crystal & symmetry & case & method & plasma energy of the free electrons [eV] \\
\hline
SrTa$_{2}$Ir$_{2}$ & I4/mmm & wavelength: 633, thickness: 10 & r2SCAN, from the optical spectrum & 3.87 \\